First-principles data

r2SCAN predicts that the (11-20) surface of Sn2Ge3SeTe4 [R3m] (6.4 Å film) has a surface energy per unit area of 0.35 J/m^2. PBEsol gives Mg2ZnO3 [Ama2, #40] a volume of 14.5 Å³ per atom. MEAM (force field) gives the (001) facet of MoPd12 [Im-3, #204] (7.3 Å film) a surface energy per unit area of 1.43 J/m^2. HSE06 predicts that the (001) facet of Ga2AsSb [P21, #4] (10.9 Å film) has a DOS near EF (about ±0.2 eV) of 0.291 states/eV per atom.